Within DFT-r2SCAN, a (332)-oriented surface of Th₂Ge (space group I4/mcm) is found to have a work function of 3.39 eV.
Mg₂Ni₂Sn (space group Immm) was studied in DFT-r2SCAN, where its phonon-limited resistivity at 300 K equals 11.2 μΩ cm.
ZrSnO₄ (space group Cmmm) was studied in PBE0, of the electrons alone, at long wavelengths, where its birefringence equals 0.134 and its refractive index equals 2.013.
The (101) surface of Ga2SbP (space group I-42d) was studied in DFT-r2SCAN, where its surface energy equals 0.88 J/m2.